DFT results

two-atom system of uncharged Mn and As in free space, lowest electronic state found, interaction energy divided by the bare nuclear Coulomb repulsion
functional: scalar-relativistic r2SCAN
remark: not checked against measurements
screening function of the repulsive pair potential at 0.25 Å: 0.183
screening function of the repulsive pair potential at 0.3 Å: 0.143
screening function of the repulsive pair potential at 0.35 Å: 0.115
screening function of the repulsive pair potential at 0.4 Å: 0.0894
screening function of the repulsive pair potential at 0.45 Å: 0.0696
screening function of the repulsive pair potential at 0.5 Å: 0.0553

h-BN-like GaN with 33.3% Lu substitution on the cation sublattice, layers constrained to be planar, zero pressure, one Ga₃₂Lu₁₆N₄₈ SQS
functional: r2SCAN+rVV10
average Bader charge of Ga: 1.65 e
average Bader charge of Lu: 1.95 e
average Bader charge of N: -1.75 e

hydroxylated monoclinic ZrO₂(1̄11) surface (4.5 bridging OH/nm²), Hf atom (in C12H33HfN4; bonded to 4 N, and to 2 O of the surface) of reacted Hf(NEtMe)4 (turned into C12H33HfN4 (with H from the slab, on O and Zr)), θ = 0.75 nm⁻²
functional: PBEsol ΔSCF on r2SCAN+rVV10 geometries
remark: its lab check passed, but had no case like this; its calibration, in a metal, may not carry over; other products may be lower; less sure for a transition metal in a compound
Hf 4f7/2 BE (vs. E_vac of the adsorbate-free surface, one-point calibration to experiment): 20.35 eV

gold ad-atom on a free-standing GaTe sheet one layer thick
functional: rev-vdW-DF2
remark: the same atoms are lower as another defect; not checked against measurements
formation energy for charge state q = 0, with μ_Au from face-centered cubic Au: 1.90 eV

alpha-quartz O₂Si, silicon-site gallium (GaSi), total magnetization (μB): 1 for q = 0, 0 for q = -1
functional: HISS
remark: the carrier changes its orbital on the way; from an extrapolated curve; such barriers missed their lab check, and real ones can be far lower
classical h⁺ capture barrier (CCD curve crossing, q_initial = -1): 0.05 eV

gas-phase dissociative ionization e⁻ + BMe3(AsH3) → BMe2(AsH3) + CH3⁺ + 2 e⁻
functional: ωB97M-V//ωB97X-D3(BJ)
remark: not checked against measurements
thermodynamic energy threshold E_thr at 0 K: 13.85 eV

diamond cubic Si, substitutional beryllium impurity (BeSi), 1E20 defects/cc, defect charge -2, free-carrier scattering off
functional: PBEsol (partly with r2SCAN force constants) + T-matrix and Boltzmann transport
remark: the same calculation in r2SCAN missed its lab check on dopants that give free carriers
phonon thermal conductivity at room temperature with the defect's mass mismatch but unchanged force constants: 117 W/m-K
κ_lat at room temperature with the defect modeled as a pure force-constant perturbation: 109 W/m-K

tungsten replacing one silicon atom 4.5 Å beneath the tetragonal MoSi₂(110) surface terminated by molybdenum and silicon
functional: BEEF-vdW on rescaled rev-vdW-DF2 geometries
remark: the same calculation in rev-vdW-DF2 missed its lab check on pure metals
substitution energy E_sub (W on the Si site, elemental solid reference states): 3.27 eV